First-principles data

| Compound | Symmetry | Functional | Debye temperature [K] |
|---|---|---|---|
| Yb<sub>2</sub>Ni<sub>12</sub>P<sub>7</sub> | P-6 | HSE06+D3 | 433 |